Crystal, System, Method, Average length of the stretching bonds [Å]
alpha-cristobalite SiO2 (101) surface carrying 4.9 × 10¹⁴ single silanols/cm², "band of the Si-O stretch of O bonded to Hf and Si (mixed with the Hf-O stretch of O bonded to Hf and Si; one mode per cell) at the reacting site before the step Hf-O-H* + GaMe3 → Hf-O-GaMe2* + CH4 (earlier: HfCl4 binds at O-H and loses Cl as HCl, then H2O replaces the grafted group's Cl with OH, releasing HCl (three times)), cell area 1.6 nm²", rev-vdW-DF2, 1.621